Formula, Symmetry, System, Method, Remark, Result
ScZr8, I4/mmm, -, PBEsol, -, stiffness matrix element C33 109.8 GPa; stiffness matrix element C44 45.63 GPa; Voigt-Reuss-Hill Poisson ratio ν_VRH 0.363; longitudinal wave velocity of the polycrystalline aggregate 4.444 km/s; polycrystalline shear wave velocity 2.062 km/s; Debye temperature from elastic constants 245.8 K
Ge2 Pt3 Si1 Ti3, Imm2, -, r²SCAN, -, lattice parameter a 4.184 Å; b 12.56 Å; unit-cell parameter c 5.922 Å
ordered Sn0.5Ge0.5Se2(1 0 1) surface, P-42c, slab thickness = 15.1 Å, r²SCAN+D3(BJ), -, γ_surf 0.40 J/m^2
Cd2 Mg1 S3, -, "thin (10-10)-oriented layer, ≈10-Å-thick layer, film plane {211} in the underlying cubic frame, outermost Cd exchanged for Mn", r²SCAN, -, maximum local spin moment 4.297 μ_B
ordered Ga0.875Al0.125As, Cm, "neutral V_{As} center (site 8 of 8), 48-site supercell", HSE06, -, calculated maximum bandgap in the neighbourhood of the Fermi energy 0.247 eV; calculated energy separation between the highest filled and lowest empty states 0.000 eV
Mg1 Ni3(0001) surface, P63/mmc, slab thickness = 6.2 Å, HSE06, doubtful, E_vac − E_F 3.92 eV
Cu1 N2 Zr4, P21/m, "Hf_{Zr} center (16-fold site), on 1 of 16 sublattice sites", PBEsol, -, electronic DOS in a window of about ±0.4 eV centered on the Fermi energy 0.514 states/eV per atom
Hf4 S4 Se1 Te3, P3m1, "La_{Hf} center (next to 3 S and 3 Se), on 1 of 12 sublattice sites", HSE06+D3(BJ), doubtful: it includes the strain energy of another functional's geometry, energy of substitution -0.31 eV
Nb5Si3, P63/mcm, "Re substituting for Si, 1 in 12", PBEsol, -, energy of substitution 2.29 eV
Ir1 O6 Pt1 Ra1, P312, -, HSE06, doubtful: it includes the strain energy of another functional's geometry, formation energy -1.10 eV per atom
wolframite-type GaTaO4(0 1 0) surface, P2/c, slab thickness = 5.6 Å, PBEsol, "doubtful: the cells may differ in a second way, such as a distortion that only some of them made, so their differences needn't come from the stated change", E_vac − E_VBM 7.47 eV
B19 MoRh(0 0 1) surface, -, slab thickness = 19.1 Å, r²SCAN, -, electronic DOS in a window of about ±0.2 eV centered on the Fermi energy 0.825 states/eV per atom
Mo5 Nb2 Ta1, I4/mmm, -, PBEsol, -, electronic DOS in a window of about ±0.4 eV centered on the Fermi energy 0.568 states/eV per atom
Ca1 La2 P1, -, "thin (11-20)-oriented layer, film thickness ~8 Å, plane indexed on the ordered lattice, Sr replacing the outermost Ca atoms", HSE12s+SOC, -, calculated bandgap energy 0.00 eV
ordered FrBr0.8I0.2(1 0 0) surface, Immm, slab thickness = 10.5 Å, PBEsol, -, γ_surf 0.16 J/m^2
CaCrF6, R-3, -, EV93, -, maximum local spin moment 1.897 μ_B